1. Ti6CoCu5 (No. 12): LDA (remark: doubtful: it includes the strain energy of another functional's geometry) ΔHf -0.1 eV/atom
2. calcite-type iron borate, neutral point defect V_B, 40-atom simulation cell: PBEsol M_tot per cell 3 Bohr magnetons